Simulation summary

| Formula | Method | C-N distance in the transition state (breaking bond) [Å] | Magnitude of the transition state's imaginary frequency (rigid slab) [cm-1] | Net Bader charge on the adsorbate in the transition state [e] | Zero-point correction to the forward barrier [eV] |
|---|---|---|---|---|---|
| splitting of surface-bound CH2N into surface-bound CH2 and one nitrogen adatom on the silicon/titanium-terminated (131) face of C54 TiSi2 (a-axis shortest, c-axis longest) | rev-vdW-DF2 | 1.96 | 489 | -2.04 | -0.06 |